Calculated properties

When a surface In atom (bonded to 3 P, and to N of the adsorbate; 0.1 Å below the adsorbate-free surface's top heavy atom; one of 2 alike) beside the adsorbed product of the step Hf(NMe2)4 → Hf(NMe2)3* + NMe2* on pristine InP(110) (at a coverage of 0.68/nm²) is calculated with r2SCAN+rVV10 (remark: the product may have lower forms), the distance from In to its nearest bonded P neighbour is 2.54 Å, the maximum bond distance r_max(In–P) is 2.66 Å and the distance from surface In to the bonded N atom of the adsorbate is 2.09 Å.